Calculated properties

When a P vacancy with added O near the interface of Al<sub>2</sub>O<sub>3</sub> on In-terminated InP(001) (2.0 Å inside InP from interface 1, the cation-terminated top InP (001) surface capped by Al<sub>2</sub>O<sub>3</sub>) is calculated with HISS (remark: one site in one model; includes a wider rearrangement of the stack; the same calculation in HSE06 missed its lab check), the +1/-1 trap level above the InP valence band edge is 1.28 eV.